Q: What does rev-vdW-DF2 give for the transition state for diffusion of S into the Si-terminated CoSi2(111) surface (2.0 S atoms/nm², between its most stable site on the surface and that up to 2.58 Å deep) (remark: the saddle leads to a state with a displaced host atom)?
A: The vibrational frequency of S in the fixed host (lower of two modes across the path) is 342 cm⁻¹ and the vibrational frequency of S in the fixed host (higher of two modes across the path) is 358 cm⁻¹.